Simulation summary

Pt2SnS6 [C2/m], interstitial Pt / DD-RSH-CAM (remark: further charges may be stable) / transition level above valence band (+2/+1): 0.93 eV / transition level below conduction band (+2/+1): 1.06 eV